DFT results

With LDA on r²SCAN+rVV10 geometries, we obtain for a free-standing (010) film of 6 cation layers cut from monoclinic (P21/c) HfO2 (with 1 × (O replaced by 2 F) on each face per 26 Å² cell) (remark: not checked against measurements) a surface energy (mean of both faces, relative to the crystal and free HF and H2O at 0 K) of 0.36 J/m², an energy relative to the bulk monoclinic (P21/c) phase and free HF and H2O at 0 K of 98.8 meV per cation, an energy change from the bare film (per O replaced by 2 F, taking up HF and giving off H2O, negative if favorable) of -2.257 eV and a magnitude of the difference between its faces' vacuum levels of 0.00 eV.

Calculations on an unsupported (110) nanosheet comprising 8 cationic layers of orthorhombic Pca21-ZrO2 (polar c axis, coverage of 4 H2O per 37 Å² on each face) with LDA on r²SCAN+rVV10 geometries (remark: the same calculation in r2SCAN+rVV10 missed its lab check) yield a surface energy (mean of both faces, relative to the crystal and free H2O at 0 K) of -1.15 J/m² and an energy change from the bare film (per H2O taken up, negative if favorable) of -1.664 eV.